Within DFT-r2SCAN, the (10-11) TmFe4B surface in P6/mmm (terminated by a half layer of Tm over Fe) is found to have a surface energy of 2.34 J/m².

Within DFT-r2SCAN, the (010) surface of FeCoB in Fmmm (ending in half a plane of Fe over 2 B and, on the other side, ending in half a plane of Fe over 2 Co) is found to have a mean surface energy of 2.82 J/m² and a mean tensile surface stress averaged over directions of 3.1 N/m.

S_Si in Tl2SiS3 in P-1 (growth conditions most conducive to defect formation) was studied in r2SCAN+rVV10 with HSE06 band edges, where its formation energy with Fermi level in mid gap equals 0.54 eV.

Within DFT-r2SCAN, a dilute Mn solute in ThPtGa in P-62m (remark: it replaces Ga; with a chemical potential of -0.79 eV for the replaced atom) is found to have a heat of solution from its element of 0.12 eV.

Within DFT-r2SCAN, the (21-30) 8H-zinc sulfide surface in P63mc (terminated by ZnS (out of Zn3S3) over Zn2S2 (out of Zn3S3) and Zn2S2) is found to have an outer atoms move out from slab middle (Zn) of -0.52 Å and an outer atoms move out from slab middle (S) of 0.09 Å.

the (001) RbY(SeO3)Cl2 surface in P-1 (terminated by Rb over Cl, Cl, Se, O and O, from the bulk band edges) was studied in DFT-HSE06, where its ionization potential equals 7.23 eV.

Zn vacancy in Sr2ZnMoO6 in I4/m (in the growth that favours it most) was studied in r2SCAN with HSE06 band edges (remark: further charges may be stable), where its formation energy with Fermi level in mid gap equals 2.07 eV.

Li on Ca's site in Ca4AsPO in I4mm (site 4b at 0 0.5 0.17, in the growth that favours it most) was studied in r2SCAN with HSE06 band edges, where its formation energy with Fermi level in mid gap equals 0.21 eV.

Within DFT-HSE06, the (101) AgHg2AlS4 surface in I-42m (terminated by a half layer of Ag over S, from the bulk band edges) is found to have an ionization potential of 6.56 eV.

Within r2SCAN on a learned potential's paths, Ca vacancy hopping in CNAS (Ca3Al3NbSi2O14) (ion charge: 2, path: the easiest that leads in all three directions) is found to have a migration barrier in all three directions of 2.50 eV.

the (20-1) Sr2Bi2O2Se3 surface in C2/m (terminated by Se over Bi, from the bulk band edges) was studied in DFT-r2SCAN, where its ionization potential equals 4.93 eV.

Within DFT-r2SCAN, neutral V_Al in aluminum fluoride (AlF3) in Pm-3m (aluminum-rich environment) is found to have a change of net moment of 3 μB.

S_Cl in C11H16Cl3N5Pd in P-1 (2i site at (0.05, 0.89, 0.79)) was studied in r2SCAN+rVV10 with HSE06 band edges, where its transition level above valence band (0/-1) equals 2.22 eV and its transition level below conduction band (0/-1) equals 1.64 eV.

Within DD-RSH-CAM, Sn_Bi in bismuth platinate pyrochlore (remark: further charges may be stable) is found to have a transition level above valence band (+1/0) of 1.90 eV and a transition level below conduction band (+1/0) of 0.56 eV.

Within DFT-r2SCAN, the (100) Pd3In surface in Pm-3m (terminated by PdIn over 2 Pd) is found to have a work function of 4.49 eV.

Within DFT-HSE06, a random solid solution of ZrxTe1−xSe2 (x = 0.926) in P-3m1 is found to have a least direct gap at the points calculated of 1.95 eV and a calculated gap bowing of -0.26 eV.

The N_O–V_O pair in C-type yttrium oxide was studied in PBE0 (remark: N_O–v_O(+6) has rearranged away from the named sites; N_O–v_O(+6) may not be converged), where its binding energy (positive if they attract) (N_O(+4) + v_O(+2) → N_O–v_O(+6)) equals -2.27 eV.

Within r2SCAN+rVV10, ThS2Br2 in C2/m is found to have a volume of 31.2 Å³ per atom.

Mg_i in SrMgGe in Pnma (growth conditions most conducive to defect formation) was studied in r2SCAN with HSE06 band edges (remark: further charges may be stable), where its formation energy with Fermi level at valence band top (charge +2) equals 2.22 eV, its formation energy with Fermi level at valence band top (charge +1) equals 2.59 eV and its formation energy with Fermi level at valence band top (charge 0) equals 2.97 eV.

the (010) Ca2SbF surface in Cmce (terminated by F over Ca, from the bulk band edges) was studied in DFT-HSE06, where its electron affinity equals 1.53 eV.

Within r2SCAN+rVV10, the (010) surface of BiTe2Br4 in P-1 (ending in Br over BiBr, from the bulk band edges) is found to have an ionization potential of 6.76 eV.

the (110) Mn2VGe surface in Fm-3m (terminated by Mn2VGe over Mn2VGe) was studied in DFT-r2SCAN, where its tensile surface stress averaged over directions equals 1.2 N/m.

Within DFT-HSE06, V_Al in CdAl4As4Se in R3m (Wyck. 3a, frac. coords. 0 0 0.59) (remark: further charges may be stable) is found to have a transition level above valence band (-2/-3) of 1.45 eV and a transition level below conduction band (-2/-3) of 0.79 eV.

Within PBE0, Al on Si's site next to a vacancy of O in ZrSiO4 in I41/amd is found to have a transition level above valence band (+2/+1) of 0.97 eV, a transition level above valence band (+1/0) of 4.32 eV, a transition level above valence band (0/-1) of 4.44 eV and a transition level above valence band (-1/-2) of 6.66 eV.